Simulation summary

With rVV10, we obtain for Hg3Sb2P4 (P-43m) (remark: doubtful: it includes the strain energy of another functional's geometry) an enthalpy of formation of 0.43 eV/atom. Calculations on Ru2CoNi (P2/m) with DFT-PBEsol yield an enthalpy of formation of 0.40 eV/atom. Calculations on LaScSn (I4/mmm) with DFT-PBEsol yield an enthalpy of formation of -0.68 eV/atom. Calculations on RuCu4Al7 (Pmmm) with MACE-MPA-0 (machine-learned potential) yield an enthalpy of formation of -0.15 eV/atom. Calculations on HfVC (Pnma) with MACE-MPA-0 (machine-learned potential) yield an enthalpy of formation of -0.47 eV/atom. Calculations on CsInO2 (P63/mmc) with r2SCAN+D4 (remark: doubtful: it includes the strain energy of another functional's geometry) yield an enthalpy of formation of -1.70 eV/atom. With DFT-PBEsol, we obtain for Sn3Ge3N8 (Imm2) (remark: doubtful) an enthalpy of formation of 0.06 eV/atom. With vdW-DF, we obtain for Sn3Zr3P5N3 (P-6) (remark: doubtful: it includes the strain energy of another functional's geometry) an enthalpy of formation of -0.34 eV/atom. Calculations on HgZrTa2O8 (Cm) with TPSS (remark: doubtful: it includes the strain energy of another functional's geometry) yield an enthalpy of formation of -2.48 eV/atom. Calculations on ScInGa2S6 (P-3m1) with SevenNet-l3i5 (machine-learned potential) yield an enthalpy of formation of -0.80 eV/atom. Calculations on CdZn3S4 (P3m1) with DFT (LDA) yield an enthalpy of formation of -0.83 eV/atom. Calculations on GeSiO4 (Cmmm) with DFT-PBEsol yield an enthalpy of formation of -2.24 eV/atom.